GFN1-xTB (tight binding) gives SiGe (space group No. 11) (+1.2% biaxial strain parallel to (001)) (remark: doubtful: the gap is so narrow that the bands may be inverted) a hole effective mass (harmonic mean over directions) of 0.173 m_e.